Calculated properties

baddeleyite (zirconium oxide), defect pair of a calcium substitutional on zirconium and a tantalum substitutional on zirconium, charge -2, spin 1/2, about C1 symmetry, nucleus: Zr with 7 O at 1.98 to 2.34 Å, 3.9 Å from the atom with the most spin
functional: PBEsol on HSE06 geometries
remark: hardly checked against measurements for such a metal; the isotropic part lacks core polarization
axial hyperfine parameter b of ⁹¹Zr (defined by A∥ = a + 2b): 1.99 MHz

ordered Hf$_{0.5}$Zr$_{0.5}$O$_{2}$ [No. 7], defect pair of a nitrogen substitutional on oxygen and a tungsten substitutional on hafnium, polar orthorhombic phase, Hf and Zr in alternate (001) planes, charge -1, spin 1, on the O site with 2 Hf and 2 Zr at a mean 2.19 Å, about C1 symmetry, nucleus: Zr with 7 O at 2.04 to 2.25 Å, 3.44 Å from the atom with the most spin
functional: r2SCAN on HSE06 geometries
remark: hardly checked against measurements for such a metal; the isotropic part lacks core polarization; in a test radical the isotropic part was over 25% off the all-electron value
axial hyperfine parameter b of ⁹¹Zr (defined by A∥ = a + 2b): -0.24 MHz